Simulation summary

The initial uptake of MoCl5 after the inhibitor aniline (100 Pa; a layer with a one-molecule gap in each cell wherever it stays) on bare NiSi(010), in the setting Pnma, whose b is the shortest axis versus amorphous SiO2 with 4.1 OH per nm² (precursor gas at 10 Pa) was studied in transition-state theory on r2SCAN+rVV10 (no better than guessing on published processes) (remark: this method missed its lab check on sticking probabilities; first steps on ideal surfaces, not a film's selectivity; one patch of a glass that a learned potential made; the slab has a lower form; this approach missed its lab check on selectivity; uptake on NiSi(010) is rough; uptake on SiO2 may be too low), where its orders of magnitude in uptake-rate ratio, NiSi(010) over SiO2, at 250 °C equals 1.0, its orders of magnitude in uptake-rate ratio, NiSi(010) over SiO2, at 400 °C equals 1.8 and its orders of magnitude in uptake-rate ratio, NiSi(010) over SiO2, at 550 °C equals 2.2.